First-principles data

Q: What does optB88-vdW on rev-vdW-DF2 geometries give for an ordered monolayer of the phosphonic acid C6H6F9O3P (R-PO(OH)2 → RPO3H* + ½ H2, R = 1H,1H,2H,2H-perfluorohexyl) on W(110) (clean surface) (areal density 2.83 nm⁻², 1-molecule supercell) (remark: this kind of calculation missed its lab check; such changes were mostly too negative; noisy by about 0.05 eV)?
A: The change in work function after coating (Δφ) is -1.70 eV.

Q: What does a mean-field microkinetic model on optB88-vdW//rev-vdW-DF2 (worse than guessing on published processes) give for the Ir(acac)3/NH3 thermal ALD process for Ir on Ir(111) (doses: 10 Pa for 2 s then 100 Pa for 10 s, with 5 s purges, acac: acetylacetonate) (remark: this model missed its lab check; the model has no sink for the precursor's carbon, so any that stays limits growth; no sign that the precursor is stable)?
A: The upper temperature limit of the ALD window (scanned from 50 to 400 °C) is 400 °C.

Q: What does r²SCAN+rVV10 give for ZrO2 (Pca2₁) doped with Ce at 18.8% of the cation sublattice (σ = 0, single SQS configuration, Zr26Ce6O64)?
A: The mean strain-clamped static permittivity, electronic plus ionic is 30.8, the ε11^S (static, a = long axis) is 24.1, the static dielectric constant along b at fixed strain is 30.1 and the κ along the polar axis c (static, fixed strain) is 38.2.

Task: estimate the ωB97M-V//ωB97X-D3(BJ) result for gas-phase elimination of an atomic fluorine anion from SiF3(OAc)⁻ to leave SiF2(OAc) (remark: not checked against measurements).
Answer: energy of dissociation at 0 K 4.01 eV

Task: estimate the r²SCAN+rVV10 result for tetrakis(dimethylamido)hafnium adsorbed on a full inhibitor layer of butanal (bound by butanal → C4H7O* + ½ H2; 5.6 per nm²) on clean (100) surface of TiN (lateral cell area: 1.78 nm²) (remark: not checked against measurements).
Answer: non-dissociative adsorption energy (negative if bound) -0.67 eV

Task: estimate the HSE06 result for a K substitutional in diamond-cubic Ge (remark: a further charge may be stable; a charge may not be stable; this method missed its lab check).
Answer: lowest stable defect charge state -3 e

Task: estimate the RPBE on r²SCAN geometries result for a vacancy of Ru in amorphous Ru50Ti50 (mean over sites) (remark: not checked against measurements; a learned potential made the glass; sites were chosen for an easy hop of the host's atom).
Answer: Em (adjacent Ru atom into the vacancy) 0.67 eV

Q: What does ωB97M-V//ωB97X-D3(BJ) give for the gas-phase dissociation FeH2(CO)⁻ → FeH2⁻ + CO (remark: not checked against measurements)?
A: The energy of dissociation at 0 K is 0.90 eV.

Q: What does PBEsol on r²SCAN+rVV10 geometries give for a free-standing (112) film of 6 cation layers cut from anatase (I41/amd) TiO2 (bare) (remark: not checked against measurements; these methods wrongly put other TiO2 phases below rutile)?
A: The ΔE vs. bulk rutile (P42/mnm) is 202.7 meV per cation and the excess energy of the underlying bulk polymorph over bulk rutile (P42/mnm) is -63.4 meV per cation.

Task: estimate the LAK on r²SCAN geometries result for an In atom (with a share of the trapped electrons; neighbours O at 2.18, 2.18, 2.23 and 2.42 Å; nearest metal Ga at 2.64 Å; 1.52 Å from the defect) at an O vacancy (charge 0; the missing O was bonded to 1 In and 2 Ga; nearest metals In at 1.5 Å, Ga at 1.8 Å, Ga at 2.5 Å, Ga at 3.4 Å and Ga at 3.7 Å) in amorphous In-Ga-O with In:Ga = 1:5 (remark: such values missed their lab check, which had only other elements; a learned potential made the glass).
Answer: indium-115 quadrupolar coupling C_Q -199 MHz and quadrupole asymmetry parameter η 0.64

Q: What does RPBE on rescaled rev-vdW-DF2 geometries give for outward diffusion of H at the Si-terminated C54-TiSi2(111) surface (axes a < b < c, 1.5 H atoms/nm², from its most stable site 2.15 to 4.3 Å deep to that up to 2.15 Å deep) (remark: not checked against measurements; the clean surface is partly reconstructed)?
A: The overall activation barrier Ea (not ZPE-corrected) is 0.38 eV.

Task: estimate the r²SCAN on HSE06 geometries result for a substitutional Cu impurity at the Si site in orthorhombic Si2N2O [Cmc2_1] (charge 0, spin 3/2, about C1 symmetry, nucleus: N with 2 Si at 1.75 to 1.77 Å and 1 Cu at 1.89 Å, 1.89 Å from the atom with the most spin) (remark: in a test radical the isotropic part was over 25% off the all-electron value).
Answer: isotropic ¹⁴N hfcc 25.2 MHz and nitrogen-14 anisotropic hyperfine parameter (A∥ − a)/2 7.00 MHz